Task: estimate the BLYP result for SnRuCa in P4/nmm (remark: doubtful: it includes the strain energy of another functional's geometry).
Answer: heat of formation -0.4 eV atom⁻¹

Q: What does HSE12s give for Pt9ZrMg2 in P4/mmm?
A: The density of states within about 0.4 eV of the Fermi energy is 0.564 states/eV per atom.

Q: What does PET-OMAD-S (machine-learned potential) give for an AuNaSe2(010) slab in P21/c (4.2 Å film)?
A: The specific surface energy is 0.4 J/m².

Q: What does SevenNet-l3i5 (machine-learned potential) give for Bi substituting for Sn in Sr2Ni4SnAs3 in P-4m2 (1 in 4)?
A: The ΔE_sub is 0.6 eV.

Task: estimate the PBEsol result for a neutral Ga-on-Sc antisite defect (Ga_Sc) in GaRuSc in P-62m (27-atom cell, from the pure elements).
Answer: E_f 1.6 eV

Task: estimate the PBEsol result for NiRb4O4 in C2/m.
Answer: K0 29 GPa

Task: estimate the DD-RSH-CAM result for NaP2SbS6 in P21.
Answer: calculated maximum gap around the Fermi energy 3.670 eV and calculated HOMO-LUMO gap 3.670 eV

Task: estimate the HSE12s result for Si substituting for Al in Ag4Zn2Al in Cmmm (1 in 4) (remark: doubtful).
Answer: density of states within about 0.4 eV of the Fermi energy 0.234 states/eV per atom

Task: estimate the r²SCAN result for a FeHfGe(100) slab in I4/mmm (3.7 Å film).
Answer: calculated band-gap energy 0.0 eV

Q: What does PBEsol give for an Al6Cu3Co(11-20) slab in P3m1 (4.1 Å film)?
A: The specific surface energy is 1.5 J/m².

Task: estimate the LDA result for a GaZn2Rh(0001) slab in P63/mmc (7.9 Å film) (remark: doubtful).
Answer: density of states within about 0.2 eV of the Fermi energy 0.438 states/eV per atom

Q: What does r²SCAN give for an orthorhombic PtSi(110) slab (6.1 Å film)?
A: The calculated band-gap energy is 0.0 eV.
In the lab, bulk PtSi (B31, Pnma) shows a band gap of 0 eV (a metal, no gap).

Task: estimate the HSE06 result for La replacing Ca (La_Ca) (4-fold site) in PdCa4N2 in Cmcm (1 in 16).
Answer: calculated maximum gap around the Fermi energy 0.398 eV and calculated HOMO-LUMO gap 0.000 eV

Task: estimate the optB88-vdW result for Nb2Ta8C7S in Cc (far pair).
Answer: density of states within about 0.4 eV of the Fermi energy 0.369 states/eV per atom

Q: What does LDA give for an IrSrGe3(100) slab in I4mm (13.3 Å film)?
A: The work function φ is 4.1 eV.

Task: estimate the PBEsol result for a neutral Nb vacancy in ZrTa2NbN4 in P-6m2 (32-atom cell).
Answer: density of states within about 0.4 eV of the Fermi energy 0.332 states/eV per atom